DFT results

Compound, Case, Functional, Remark, Result
ZnO (zinc monoxide), "vacancy-Ag pair (V_O–Ag_Zn), charge +1, atom: O with 3 Zn at 1.93 to 1.94 Å and 1 Ag at 2.28 Å, 2.3 Å from the defect", HSE06 ΔSCF on r2SCAN geometries, such values missed their lab check, O 1s binding energy shift with respect to the pristine bulk -0.26 eV
amorphous oxide of Ga and Zn in the atomic ratio 1:5, "Zn atom (neighbours O at 1.96, 2.02 and 2.15 Å; H at 1.62 Å; nearest metal Zn at 2.81 Å; 1.62 Å from the defect) at interstitial H (charge -1; as H on metal; nearest metals Zn at 1.6 Å, Zn at 1.7 Å, Zn at 2.2 Å, Zn at 2.8 Å and Zn at 3.2 Å)", r2SCAN ΔSCF, "not checked against measurements; a learned potential made the glass; usually not the lowest form at this charge; includes a lasting rearrangement of the glass; without the cell's charged background, about 0.2 eV higher per unit of positive charge", Zn 2p core-level shift (CLS) from the mean Zn binding energy in the pristine film 0.48 eV